| compound | space group | system | expt. | method | remark | formation energy from the elements [eV/atom] |
|---|---|---|---|---|---|---|
| rock-salt InN | No. 225 | - | InN (wurtzite, P63mc): formation enthalpy = -21 kJ/mol, or -0.109 eV/atom (298 K) | PET-OMAD-S (machine-learned potential) | - | 0.15 |
| intermetallic Au₂AgSn₃ | No. 167 | - | - | PBE | - | -0.06 |
| C₂Si₃ | No. 160 | - | - | PBEsol | - | -0.01 |
| Mg₅S₂Se₂Te | No. 44 | - | - | SevenNet-l3i5 (machine-learned potential) | - | -1.22 |
| Ba4PtO6 | R-3c | - | - | PBEsol | - | -2.20 |
| CuPt-ordered InAs₀.₅Sb₀.₅ | - | - | - | SevenNet-l3i5 (machine-learned potential) | - | -0.16 |
| Pb₆SSe₅ | No. 10 | - | - | PBEsol | doubtful: it includes the strain energy of another functional's geometry | -0.52 |
| Ca2CdGeO5 | Pmm2 | - | - | PBE | - | -1.99 |
| ordered Bi₂S₁.₅Te₁.₅ | No. 12 | - | - | PET-OMat-S (machine-learned potential) | doubtful: it includes the strain energy of another functional's geometry | -0.24 |
| hafnium zirconium niobium oxide (HfZrNb₂O₈) | No. 10 | - | - | MACE-MPA-0 (machine-learned potential) | - | -2.99 |
| GaLu3O6 | R3 | - | - | MACE-MPA-0 (machine-learned potential) | - | -3.32 |
| barium strontium lead oxide (BaSrPb₂O₆) | No. 51 | ordered, space group Pmma, 67% unlike pairs | - | PBEsol | - | -1.79 |
| gamma'-MoC | - | - | MoC (simple hexagonal, P-6m2): formation enthalpy = -8.4 kJ/mol, or -0.0435 eV/atom (298 K) | LDA | - | -0.08 |
| ordered InP₀.₇₅As₀.₂₅ | No. 6 | - | - | WC | - | -0.19 |
| barium scandium niobium oxide (Ba₂ScNbO₆) | No. 123 | - | - | BLYP | doubtful: it includes the strain energy of another functional's geometry | -3.16 |
| hafnium nickel silicide (HfNiSi₄) | No. 13 | - | - | PW91 | doubtful: it includes the strain energy of another functional's geometry | -0.20 |
| Mn₂P₂O₇ | No. 12 | C2 starting geometry | - | PBEsol | not the ground state; doubtful: it includes the strain energy of another functional's geometry | -2.03 |
| CdHg₃STe₃ | No. 25 | - | - | PET-MAD-S 1.6 (machine-learned potential) | - | -0.29 |
| HfGe₂NbO₈ | No. 25 | - | - | MACE-MPA-0 (machine-learned potential) | doubtful: it includes the strain energy of another functional's geometry | -2.31 |
| hafnium titanium niobium nitride (HfTi₂NbN₄) | No. 99 | - | - | PBEsol | - | -1.76 |
| rock-salt GeS | - | - | GeS (orthorhombic, Pnma): formation enthalpy = -69 kJ/mol, or -0.358 eV/atom | PBEsol | - | -0.27 |
| intermetallic Ca₃Ni₈Al₄ | No. 186 | - | - | PBE | - | -0.41 |
| ordered Mg₀.₄Hg₀.₆Te | No. 44 | - | - | PBEsol | - | -0.40 |
| Zr₂O₃Te | No. 25 | - | - | PBE | - | -2.55 |